First-principles data

Cl-passivated Si(100)-2×1 with each dimer atom bonded to one Cl, reaction Cl* + B2H6 → H* + B2H5Cl, 1.18 nm² cell | r2SCAN+rVV10 | length of the new H-Si bond in the product: 1.49 Å
otherwise clean silicon (001) surface with 2×1 periodicity and a single carbon atom immediately below the reaction site, reaction SiH2* → SiH* + H* (decomposition of an adsorbed fragment; the group's H moves to a surface Si atom that is two bonds from its site) bridging the two atoms of one dimer (Si and Si), 2.36 nm² cell | r2SCAN+rVV10 | length of the new H-Si bond in the product: 1.50 Å
amorphous Si3N4 with 4.3 NH2 and 4.3 NH per nm², reaction CHO2* + H2 → HCOOH + H* at a full inhibitor layer of HCOOH (bound by HCOOH + NH2* → CHO2* + NH3; 4.3 per nm²), 1.16 nm² cell | r2SCAN+rVV10 (remark: its edge-sharing tetrahedra may be unusually reactive; one patch of a glass that a learned potential made; the slab has a lower form) | length of the new H-Si bond in the product: 1.48 Å
otherwise clean silicon (001) surface with 2×1 periodicity and a single phosphorus atom immediately below the reaction site, reaction BH2* → BH* + H* (decomposition of an adsorbed fragment; the group's H moves to a surface Si atom that is three or more bonds from its site, and its B atom bonds to a surface Si atom that is two bonds from its site) at the two atoms of one dimer (Si-BH2 and Si-H), 2.36 nm² cell | r2SCAN+rVV10 (remark: the surface rearranged as it relaxed) | length of the new H-Si bond in the product: 1.49 Å | length of the new B-Si bond in the product: 2.06 Å
methylated amorphous SiO2 with 2.8 × 10¹⁴ Si-CH3/cm² and 1.4 × 10¹⁴ OH/cm² (SiOCH model), reaction C2H3O2* + H2 → AcOH + H* at a full inhibitor layer of acetic acid (bound by AcOH + OH* → C2H3O2* + H2O; 0.7 per nm²), 1.45 nm² cell | r2SCAN+rVV10 (remark: one patch of a glass that a learned potential made; the slab may have a lower form) | length of the new H-Si bond in the product: 1.47 Å